DFT results

Task: estimate the r2SCAN meta-GGA result for CaZnSi2N4 (space group I-4, no. 82).
Answer: electron polaron coupling constant α 1.01, stabilisation energy of the electron polaron 75 meV, m*_pol (electron) 0.43 mₑ, dimensionless Fröhlich hole–phonon coupling constant 3.27, polaron binding energy for holes 252 meV and effective mass of the hole polaron 7.3 mₑ

Task: estimate the r2SCAN + spin-orbit coupling result for ordered CdTe0.25Se0.25S0.5 (space group I-42m, no. 121) (remark: The undoped crystal's own electrons and holes change the coefficient by 10 μV/K or more up to 10¹⁸ per cm³ at 900 K, and the second set's often at heavier doping and lower temperature too. Those values hang on the gap, and on giving electrons and holes the same relaxation time. r2SCAN usually makes a gap too narrow. HSE06 gives these bands a gap of 1.44 eV).
Answer: intrinsic σ/τ at 600 K 0.00019 ×10¹⁸ per Ω m s and intrinsic σ/τ at 900 K 0.010 ×10¹⁸ per Ω m s

Q: What does r2SCAN meta-GGA give for SrTa2O6 (space group Pnma) (at 600 K)?
A: The median phonon mean free path for heat conduction is 7.7 nm, the median speed of heat-carrying phonons is 2.6 km/s and the median heat-carrier lifetime is 3.1 ps.

Task: estimate the HSE06 + spin-orbit coupling result for hole carriers in alpha-B2O3 (remark: The holes are so heavy that they may hop rather than move in bands, which the calculation assumes).
Answer: 300 K Seebeck coefficient when doped to 1e+18 carriers per cubic centimeter 836 uV/K, 300 K Seebeck coefficient when doped to 1e+19 carriers per cubic centimeter 638 uV/K, 300 K Seebeck coefficient when doped to 1e+20 carriers per cubic centimeter 440 uV/K and 300 K Seebeck coefficient when doped to 1e+21 carriers per cubic centimeter 245 uV/K

Q: What does r2SCAN meta-GGA give for Na4Ag2AsP (space group Amm2)?
A: The mean force-constant self-term for Na is 28 N/m, the mean force-constant self-term for Ag is 94 N/m, the mean force-constant self-term for As is 96 N/m and the mean force-constant self-term for P is 96 N/m.

Task: estimate the r2SCAN + spin-orbit coupling result for holes in orthorhombic CuS (space group Cmcm) (remark: The undoped crystal's own electrons and holes change the coefficient by 10 μV/K or more up to 10²¹ per cm³ at 300 K, up to 10²¹ at 600 K and up to 10²¹ at 900 K, and the second set's often at heavier doping and lower temperature too. Those values hang on the overlap, and on giving electrons and holes the same relaxation time. r2SCAN can close a real gap. HSE06 gives these bands no gap).
Answer: maximum PF/τ at 300 K 1.5 ×10¹⁰ W/(m K² s), maximum PF/τ at 600 K 6.0 ×10¹⁰ W/(m K² s) and maximum PF/τ at 900 K 13 ×10¹⁰ W/(m K² s)

Task: estimate the r2SCAN meta-GGA result for SmPtSn (space group P-62m, no. 189).
Answer: ω_p 2.7 eV, rms electron speed at E_F 0.46 ×10⁶ m/s, logarithmic moment ω_ln of the Eliashberg function 10 meV, coupling-weighted RMS phonon energy 12 meV, Eliashberg function moment 2∫ω α²F(ω) dω 27 meV² and phonon energy at which the cumulative electron-phonon coupling λ(ω) reaches half its total 10 meV

Q: What does r2SCAN+U give for CrGeNbO6 (space group P42nm, no. 102)?
A: The one-dimensional rms displacement of Cr atoms at 298 K is 0.053 Å, the one-dimensional rms displacement of Ge atoms at 298 K is 0.056 Å, the one-dimensional rms displacement of Nb atoms at 298 K is 0.057 Å and the one-dimensional rms displacement of O atoms at 298 K is 0.068 Å.